Computed values

aqueous Al–As cleavage intermediate of AlCl2(H2O)-AsH2 (cluster model for AlAs) with OH⁻ as the attacking species, 3 further explicit waters, etchant at 1 mol/L, hydrolysis; at this point: with the bond broken and no new group other than water on the metal; ωB97M-V/SMD//B3LYP-D4; intrinsic atomic orbital (IAO) charge on the Al center: 1.25 e; IAO atomic charge on the departing As atom: -0.61 e